First-principles data

formula, case, theory, remark, oxygen-17 quadrupolar coupling C_Q [MHz], η (EFG)
amorphous InGaZnO4 of low density (5.53 g/cm³), "O atom (bonded to 1 In, 1 Ga and 2 Zn at 1.89 to 2.42 Å), defect-free, quenched sample 1", DFT-r2SCAN, such values missed their lab check; a learned potential made the glass, -3.08, 0.82